We ran PBEsol on the band of the antisymmetric Si-O stretch of O bonded to two Si (one mode per cell) at the reacting site before the step O-SiMe3* + ZrCl4 → O-ZrCl3* + SiMe3Cl (earlier: SiMe3(NMe2) binds at O-H and loses NMe2 as HNMe2) on α-cristobalite SiO₂(101) surface with 4.9 single silanol groups per nm² (1.6 nm² cell) (remark: such values missed their lab check in r2SCAN+rVV10) and found that its harmonic frequency ω is 1056 cm⁻¹.